| Crystal | Space group | Theory | Calculated energy band gap [eV] |
|---|---|---|---|
| LiMg2MnH6 | Fm-3m | hybrid DFT (HSE06) | 3.79 |
| Lu3H2O3F | P42mc | hybrid DFT (HSE06) | 5.04 |